Simulation summary

We ran r2SCAN on a tetragonal Cu₃Pt₅P₂(118) slab (space group I4/mmm, no. 139) and found that its work function Φ is 5.21 eV.
We ran r2SCAN on a monoclinic Rh₂Li₃NaO₆(001) slab (space group C2/m, no. 12) and found that its work function Φ is 2.23 eV.
When a trigonal IrPd₃Te₄(10-14) slab (space group P-3m1, no. 164) is calculated with r2SCAN, the work function Φ is 4.85 eV.
We ran r2SCAN on a tetragonal Ni₂ZrSi₂(105) slab (space group I4/mmm, no. 139) (spin-restricted) and found that its work function Φ is 4.10 eV.